DFT results

When ZrPtGa (space group P63/mmc) is calculated with optB88-vdW, the ΔE_f is -0.92 eV atom⁻¹.

When Al5P4As (space group I-4m2) (-1.2% strain applied along the [100] axis) is calculated with PBEsol, the V/N is 20.8 Å³ per atom.

We ran PET-OMAD-S (machine-learned potential) on CsAlH4 (space group F-43m) and found that its V/N is 19.7 Å³ per atom.

We ran PBEsol on MgIr2Ga (space group P4/mmm) (ε_biax = +0.75% in the (100) plane) (remark: without LO-TO splitting) and found that its top zone-centre optical mode is 358 cm^-1.

When K2HSeI (space group P21/m) is calculated with r²SCAN, the unit-cell edge length a is 6.978 Å, the unit cell dimension b is 5.095 Å, the c is 9.434 Å, the mass density is 2.845 g/cm³, the average nearest-neighbor distance ⟨d_NN⟩ is 2.482 Å and the lattice angle β of the conventional cell is 97.14 degrees.

We ran TASK on NaSbS2 (space group R3m) and found that its conduction-band effective mass is 0.31 m₀.

When K2LiI2Br (space group Immm) is calculated with r²SCAN (remark: without LO-TO splitting), the top zone-centre optical mode is 203 cm^-1.

We ran r²SCAN on AgInTe2 (space group P3m1) and found that its mean density of states in a window of roughly ±0.2 eV centred on E_F is 0.132 states/eV per atom.

When InGaAl2N4 (space group P-42m) is calculated with r²SCAN, the V/N is 11.8 Å³ per atom.

When Ni4AgAl5 (space group P4/mmm) is calculated with PET-OMat-S (machine-learned potential), the wavenumber of the lowest-lying optical phonon at the Brillouin zone centre (negative if imaginary) is 63.69 cm^-1.

We ran PET-MAD-S 1.6 (machine-learned potential) on CdCu4S4Se (space group R3m) and found that its ΔE_f is -0.32 eV atom⁻¹.

When VCo3S4 (space group P-43m) is calculated with LDA, the shear modulus (VRH average) is 26.48 GPa, the modulus of elasticity (Hill average) is 71.44 GPa, the elastic stiffness constant C11 is 145.0 GPa, the elastic stiffness constant C12 is 45.76 GPa, the elastic stiffness constant C44 is 16.92 GPa and the VRH Poisson's ratio is 0.349.